Computed values

Hf2PtSi2 (Immm, No. 71) by GGA-PBEsol -> bulk elastic modulus 188 GPa